When hexagonal LaTiGa$_{4}$ (P6/mmm, no. 191) (fixed SrTiGa$_{4}$ cell) is calculated with PBE, the D(E) averaged from about 0.2 eV below to about 0.2 eV above E$_{F}$ is 0.589 states/eV per atom.
When cubic Ca$_{2}$CrReO$_{6}$ (Fm$\bar{3}$m, no. 225) (fixed Sr$_{2}$CrReO$_{6}$ cell) is calculated with revTPSS (remark: doubtful), the D(E) averaged from about 0.2 eV below to about 0.2 eV above E$_{F}$ is 0.242 states/eV per atom, the spin polarization P close to the Fermi level is -100 % and the highest spin magnetic moment among all atomic sites is 2.424 Bohr magnetons.
We ran rev-vdW-DF2 on monoclinic NiAsSe$_{3}$ (C2/m, no. 12) ([100]–[010] shear strain: +1.5%) and found that its D(E) averaged from about 0.2 eV below to about 0.2 eV above E$_{F}$ is 0.597 states/eV per atom, its energy relative to the unstrained structure is 0.122 meV atom⁻¹ and its shear stress τ is 0.115 GPa.
When orthorhombic PbCdSeTe (Amm2, no. 38) is calculated with PBE, the D(E) averaged from about 0.2 eV below to about 0.2 eV above E$_{F}$ is 0.119 states/eV per atom.
We ran LDA on cubic RuIr (Pm$\bar{3}$m, no. 221) and found that its D(E) averaged from about 0.2 eV below to about 0.2 eV above E$_{F}$ is 2.303 states/eV per atom, its ⟨v$_{F}$⟩ is 2.741 10⁵ m/s, its spin polarization P close to the Fermi level is 3.81 % and its highest spin magnetic moment among all atomic sites is 0.151 Bohr magnetons.
When a sheet of TiSSe is calculated with LDA, the D(E) averaged from about 0.2 eV below to about 0.2 eV above E$_{F}$ is 0.275 states/eV per atom.
We ran WC on orthorhombic TiTaW$_{6}$ (Pmmm, no. 47) and found that its D(E) averaged from about 0.2 eV below to about 0.2 eV above E$_{F}$ is 0.505 states/eV per atom.
When orthorhombic nickel monosilicide (Pmmn, no. 59) (+3.6% [010] uniaxial strain, lateral dimensions fixed) is calculated with PBE, the D(E) averaged from about 0.2 eV below to about 0.2 eV above E$_{F}$ is 0.302 states/eV per atom, the ⟨v$_{F}$⟩ is 5.616 10⁵ m/s, the energy relative to the unstrained structure is 9.444 meV atom⁻¹ and the uniaxial stress (+ tensile, − compressive) is 7.288 GPa.
When trigonal Fe$_{3}$CoPtNi (P3m1, no. 156) (under biaxial strain of -1.5% in the (0001) plane) is calculated with r²SCAN, the D(E) averaged from about 0.2 eV below to about 0.2 eV above E$_{F}$ is 0.576 states/eV per atom, the spin polarization P close to the Fermi level is -59.86 % and the highest spin magnetic moment among all atomic sites is 2.840 Bohr magnetons.
When monoclinic PbSi$_{4}$CGe$_{4}$ (Cm, no. 8) is calculated with PBEsol (remark: doubtful), the D(E) averaged from about 0.2 eV below to about 0.2 eV above E$_{F}$ is 0.078 states/eV per atom.
When hexagonal GaTe (P63/mmc) is calculated with optB86b-vdW, the D(E) averaged from about 0.2 eV below to about 0.2 eV above E$_{F}$ is 0.019 states/eV per atom.
We ran WC on tetragonal Hf$_{3}$Nb$_{2}$C$_{5}$ (I4/mmm, no. 139) and found that its D(E) averaged from about 0.2 eV below to about 0.2 eV above E$_{F}$ is 0.281 states/eV per atom.
When lonsdaleite-type tin is calculated with AM05 (remark: doubtful), the D(E) averaged from about 0.2 eV below to about 0.2 eV above E$_{F}$ is 0.043 states/eV per atom.
We ran LDA on a 2D form of ZrTaSe$_{4}$ (+1.6% in-plane biaxial strain) and found that its D(E) averaged from about 0.2 eV below to about 0.2 eV above E$_{F}$ is 0.388 states/eV per atom, its energy relative to the unstrained structure is 5.761 meV atom⁻¹ and its mean in-plane stress (σ$_{xx}$ + σ$_{yy}$)/2 (negative in compression) is 1.499 N/m.
When trigonal Ge$_{3}$Si$_{2}$C$_{3}$ (P3m1, no. 156) is calculated with PBEsol, the D(E) averaged from about 0.2 eV below to about 0.2 eV above E$_{F}$ is 0.266 states/eV per atom.
We ran LAK on YNiC2 (Amm2) and found that its D(E) averaged from about 0.2 eV below to about 0.2 eV above E$_{F}$ is 0.277 states/eV per atom and its ⟨v$_{F}$⟩ is 3.982 10⁵ m/s.
We ran PBE on monoclinic divanadium hydride (C2/m, no. 12) and found that its D(E) averaged from about 0.2 eV below to about 0.2 eV above E$_{F}$ is 0.745 states/eV per atom and its ⟨v$_{F}$⟩ is 3.265 10⁵ m/s.
We ran vdW-DF-cx on WMoP2As2 (No. 8) (+1% strain applied along the [001] axis) and found that its D(E) averaged from about 0.2 eV below to about 0.2 eV above E$_{F}$ is 0.198 states/eV per atom, its energy relative to the unstrained structure is 1.136 meV atom⁻¹ and its uniaxial stress (+ tensile, − compressive) is 2.087 GPa.
We ran r²SCAN on tetragonal Al$_{2}$Cu (I4/mmm, no. 139) (9 GPa) and found that its D(E) averaged from about 0.2 eV below to about 0.2 eV above E$_{F}$ is 0.349 states/eV per atom.
We ran PBEsol on hexagonal Ru$_{6}$Ge$_{2}$Si (P$\bar{6}$, no. 174) and found that its D(E) averaged from about 0.2 eV below to about 0.2 eV above E$_{F}$ is 0.793 states/eV per atom.
When monoclinic TiZrMoSi$_{6}$ (P2, no. 3) is calculated with r²SCAN, the D(E) averaged from about 0.2 eV below to about 0.2 eV above E$_{F}$ is 0.251 states/eV per atom.
We ran LDA on orthorhombic TiNbRh$_{4}$Al$_{2}$ (Pmm2, no. 25) (fixed TiNbCo$_{4}$Al$_{2}$ cell) and found that its D(E) averaged from about 0.2 eV below to about 0.2 eV above E$_{F}$ is 0.627 states/eV per atom.
When a 2D form of Ti$_{2}$Te$_{3}$S (-1.5% in-plane biaxial strain) is calculated with r²SCAN, the D(E) averaged from about 0.2 eV below to about 0.2 eV above E$_{F}$ is 0.529 states/eV per atom.
We ran PBE on TaTiC2 (P4/mmm) (+2.4% uniaxial strain along [100]) and found that its D(E) averaged from about 0.2 eV below to about 0.2 eV above E$_{F}$ is 0.304 states/eV per atom, its ⟨v$_{F}$⟩ is 6.869 10⁵ m/s, its energy relative to the unstrained structure is 9.020 meV atom⁻¹ and its uniaxial stress (+ tensile, − compressive) is 11.25 GPa.